PBEsol predicts that the Sc-Pd-Sn compound Sc5PdSn4 [P4/mmm] has an enthalpy of formation of -0.68 eV/atom.
SevenNet-0 (machine-learned potential) predicts that Nb2GaC [R-3m] has an enthalpy of formation of -0.55 eV/atom.
PBEsol gives the Fe-Ga compound Fe2Ga3 [P-3m1] an enthalpy of formation of -0.17 eV/atom.
PBEsol predicts that Cu2Cs3Cl3IBr [I-4m2] has an enthalpy of formation of -1.30 eV/atom.
PBEsol gives KNaAl2Ge2 [P4mm] an enthalpy of formation of -0.19 eV/atom.
r2SCAN predicts that Mg6STe5 [P3m1] has an enthalpy of formation of -1.12 eV/atom.
PBEsol predicts that the Nb-Fe-Co compound NbFe4Co [F-43m] has an enthalpy of formation of -0.07 eV/atom.
PBEsol predicts that CdPbHg4Zn2Te8 [Cm] has an enthalpy of formation of -0.20 eV/atom.
r2SCAN+rVV10 predicts that Sc5HfCu4 [P4/mmm] has an enthalpy of formation of -0.21 eV/atom.
rVV10 gives C5H4N2O3Se2 [P-1] an enthalpy of formation of -0.37 eV/atom.
PBEsol gives the Zr-Cu compound ZrCu8 [I4/mmm] an enthalpy of formation of 0.04 eV/atom.
MACE-MPA-0 (machine-learned potential) predicts that the Mo-Fe-Co compound Mo2Fe3Co [P63/mmc] has an enthalpy of formation of -0.01 eV/atom.
LDA predicts that the Co-Ni-Sn compound Co2NiSn [P4/mmm] has an enthalpy of formation of -0.01 eV/atom.
r2SCAN gives CsAu2PO4 [I-42m] an enthalpy of formation of -1.26 eV/atom.
LDA predicts that Ag2SiSe3 [Cc] (remark: doubtful: it includes the strain energy of another functional's geometry) has an enthalpy of formation of -0.19 eV/atom.
PET-MAD-S 1.6 (machine-learned potential) predicts that the Ag-Bi compound AgBi [P63/mmc] has an enthalpy of formation of 0.14 eV/atom.
LDA gives the magnesium indium bromide MgInBr3 [Pnma] an enthalpy of formation of -1.44 eV/atom.
r2SCAN predicts that Ni2AgCu2In [P-6m2] has an enthalpy of formation of 0.17 eV/atom.
r2SCAN predicts that the Ti-Ru-Pt compound TiRu2Pt [P4/mmm] (remark: doubtful: it includes the strain energy of another functional's geometry) has an enthalpy of formation of -0.50 eV/atom.
WC gives HfPdNiGa [F-43m] (remark: doubtful: it includes the strain energy of another functional's geometry) an enthalpy of formation of -0.63 eV/atom.
MACE-MPA-0+D3(BJ) (machine-learned potential) predicts that the rubidium ruthenium oxide Rb4RuO4 [C2/m] has an enthalpy of formation of -1.37 eV/atom.
PBEsol predicts that GaIn3N3As [P3m1] has an enthalpy of formation of 0.02 eV/atom.
MACE-MPA-0 (machine-learned potential) gives Ni3Co3Ge2Si4 [Pm] an enthalpy of formation of -0.34 eV/atom.
HSE06 predicts that Al4Ga2As3N3 [P3m1] (remark: doubtful: it includes the strain energy of another functional's geometry) has an enthalpy of formation of -0.51 eV/atom.